r2SCAN run on Ga₂Pd₅Zr (#139) (remark: metallic, and in good metals electrons carry most of the heat) finished: bulk over shear modulus = 3.12, longitudinal sound speed = 4.90 km/s, transverse sound speed = 2.32 km/s, mean sound speed = 2.61 km/s, Debye temperature = 314 K, minimum lattice thermal conductivity = 0.86 W/(m K)
r2SCAN run on Zn₂Ag₁₀Sr (#69) (remark: metallic, and in good metals electrons carry most of the heat) finished: bulk over shear modulus = 3.63, longitudinal sound speed = 3.59 km/s, transverse sound speed = 1.61 km/s, mean sound speed = 1.82 km/s, Debye temperature = 204 K, minimum lattice thermal conductivity = 0.54 W/(m K)
r2SCAN run on Zn₁₁AgHf (#12) (remark: metallic, and in good metals electrons carry most of the heat) finished: bulk over shear modulus = 1.88, longitudinal sound speed = 4.64 km/s, transverse sound speed = 2.59 km/s, mean sound speed = 2.88 km/s, Debye temperature = 349 K, minimum lattice thermal conductivity = 0.90 W/(m K)
r2SCAN run on ScHf5Si4 (P4/m) (remark: metallic, and in good metals electrons carry most of the heat) finished: bulk over shear modulus = 1.40, longitudinal sound speed = 5.34 km/s, transverse sound speed = 3.23 km/s, mean sound speed = 3.57 km/s, Debye temperature = 405 K, minimum lattice thermal conductivity = 0.95 W/(m K)
r2SCAN run on Al₇Zn₄Y₃ (#12) (remark: metallic, and in good metals electrons carry most of the heat) finished: bulk over shear modulus = 1.45, longitudinal sound speed = 5.96 km/s, transverse sound speed = 3.57 km/s, mean sound speed = 3.95 km/s, Debye temperature = 446 K, minimum lattice thermal conductivity = 1.0 W/(m K)
r²SCAN+rVV10 run on In₃TeSe₃ (#148) (remark: metallic, and in good metals electrons carry most of the heat) finished: bulk over shear modulus = 2.09, longitudinal sound speed = 3.04 km/s, transverse sound speed = 1.64 km/s, mean sound speed = 1.83 km/s, Debye temperature = 176 K, minimum lattice thermal conductivity = 0.37 W/(m K)
r2SCAN run on AlPtO₂ (#166) (remark: metallic, and in good metals electrons carry most of the heat) finished: bulk over shear modulus = 1.94, longitudinal sound speed = 6.29 km/s, transverse sound speed = 3.48 km/s, mean sound speed = 3.87 km/s, Debye temperature = 529 K, minimum lattice thermal conductivity = 1.5 W/(m K)
r2SCAN run on LaMgMnSi2 (I-4m2) (remark: metallic, and in good metals electrons carry most of the heat) finished: bulk over shear modulus = 1.25, longitudinal sound speed = 5.96 km/s, transverse sound speed = 3.71 km/s, mean sound speed = 4.09 km/s, Debye temperature = 449 K, minimum lattice thermal conductivity = 1.0 W/(m K)